Computed values

Within r²SCAN, Al1 C2 Cs1 O4 S2 (#2) (remark: doubtful: the cell and its end members may not have kept one structure) is found to have a mixing energy relative to CsAlC2O6 and CsAlC2S6 in the R-3 structure of 61.36 meV per atom.